Computed values

ZnMg3S3Te (Amm2, orthorhombic) / PBE / crystallographic density D_x: 3.037 g/cc / ⟨d_NN⟩: 2.457 Å / lattice constant a: 4.142 Å / unit cell dimension b: 8.238 Å / c lattice constant: 11.60 Å / average distance from Zn to its 4 nearest neighbors: 2.495 Å